Simulation summary

Calculations on a Ca(Ga) center in β-Ga2O3 in C2/m (charge 0, spin 1/2, on the Ga site with 6 O at a mean 2.00 Å, about C1 symmetry, nucleus: O with 2 Ga at 1.91 to 2.07 Å and 1 Ca at 2.32 Å, with the most spin) with PBEsol on HSE06 geometries yield a ¹⁷O isotropic hyperfine coupling constant of -23.7 MHz, an A_dip(¹⁷O) (A∥ = A_iso + 2A_dip) of -75.1 MHz, an e²qQ/h for ¹⁷O of -6.83 MHz and an integrated spin magnetization in the atom's Voronoi volume of 0.515 electrons.
With PBEsol on HSE06 geometries, we obtain for P(Si)-Sn(Si) in α-quartz O2Si in P3221 (charge 0, spin 1/2, about C1 symmetry, nucleus: O with 1 Si at 1.60 Å and 1 Sn at 2.02 Å, 2.02 Å from the atom with the most spin) a ¹⁷O isotropic hyperfine coupling constant of -81.4 MHz, an A_dip(¹⁷O) (A∥ = A_iso + 2A_dip) of -30.3 MHz, an e²qQ/h for ¹⁷O of 3.95 MHz and an integrated spin magnetization in the atom's Voronoi volume of 0.186 electrons.
Calculations on a Co(Zr) center in monoclinic O2Zr in P21/c (charge 0, spin 5/2, about C1 symmetry, nucleus: O with 1 Co at 2.06 Å and 3 Zr at 2.13 to 2.24 Å, 2.06 Å from the atom with the most spin) with DD-PBE0 on HSE06 geometries yield a ¹⁷O isotropic hyperfine coupling constant of -10.7 MHz, an A_dip(¹⁷O) (A∥ = A_iso + 2A_dip) of -2.95 MHz, an e²qQ/h for ¹⁷O of -1.93 MHz and an integrated spin magnetization in the atom's Voronoi volume of 0.087 electrons.
With HSE06, we obtain for Ti(Hf)-Zr(Hf) in m-HfO2 (charge -2, spin 1, about C1 symmetry, nucleus: O with 3 Hf at 2.10 to 2.19 Å and 1 Ti at 2.25 Å, 2.25 Å from the atom with the most spin) a ¹⁷O isotropic hyperfine coupling constant of 1.94 MHz, an A_dip(¹⁷O) (A∥ = A_iso + 2A_dip) of -0.88 MHz, an integrated spin magnetization in the atom's Voronoi volume of 0.039 electrons, a PAW-sphere s spin population of the atom of -0.001 electrons and a local p-channel spin population (PAW-sphere projection) of 0.004 electrons.
Calculations on Hf on Al's site next to Hf on Al's site in θ-Al2O3 in C2/m (charge +1, spin 1/2, on the Al site with 6 O at a mean 1.93 Å and the Al site with 6 O at a mean 1.93 Å, about Cs symmetry, nucleus: O with 2 Al at 1.79 to 1.94 Å and 2 Hf at 2.15 to 2.16 Å, 2.15 Å from the atom with the most spin) with r²SCAN on HSE06 geometries (remark: in a test radical the isotropic part was over 25% off the all-electron value) yield a ¹⁷O isotropic hyperfine coupling constant of -3.64 MHz and an A_dip(¹⁷O) (A∥ = A_iso + 2A_dip) of -4.45 MHz.
With r²SCAN on HSE06 geometries, we obtain for Li(Mg)-Li(Mg) in MgO (charge -1, spin 1/2, about C2v symmetry, nucleus: O with 4 Mg at 2.04 to 2.06 Å and 2 Li at 2.10 to 2.11 Å, 3.12 Å from the atom with the most spin) (remark: HSE06, which gave the structure, may spread the hole too far; in a test radical the isotropic part was over 25% off the all-electron value) a ¹⁷O isotropic hyperfine coupling constant of -12.5 MHz and an A_dip(¹⁷O) (A∥ = A_iso + 2A_dip) of -15.5 MHz.
Calculations on Y(Zr)-V(O) in HfO4Zr in Pc (polar orthorhombic phase, Hf and Zr in alternate (001) planes, charge +2, spin 1/2, on the O site with 1 Hf and 2 Zr at a mean 2.11 Å, about C1 symmetry, nucleus: O with 2 Hf at 2.11 to 2.14 Å, 1 O at 2.30 Å and 1 Y at 2.35 Å, with the most spin) with r²SCAN on HSE06 geometries (remark: in a test radical the isotropic part was over 25% off the all-electron value) yield a ¹⁷O isotropic hyperfine coupling constant of -80.4 MHz and an A_dip(¹⁷O) (A∥ = A_iso + 2A_dip) of -81.3 MHz.
Calculations on Zr(Y)-V(Y) in cubic O3Y2 (charge -1, spin 1/2, on the Y site with 6 O at a mean 2.28 Å and the Y site with 6 O at a mean 2.28 Å, about C1 symmetry, nucleus: O with 4 Y at 2.26 to 2.37 Å, 2.76 Å from the atom with the most spin) with HSE06 (remark: this charge is never the stable one) yield a ¹⁷O isotropic hyperfine coupling constant of -6.20 MHz, an A_dip(¹⁷O) (A∥ = A_iso + 2A_dip) of -7.51 MHz, an e²qQ/h for ¹⁷O of -0.57 MHz, an asymmetry parameter of the electric-field-gradient (EFG) tensor of 0.65, an integrated spin magnetization in the atom's Voronoi volume of 0.041 electrons and a PAW-sphere s spin population of the atom of 0.001 electrons.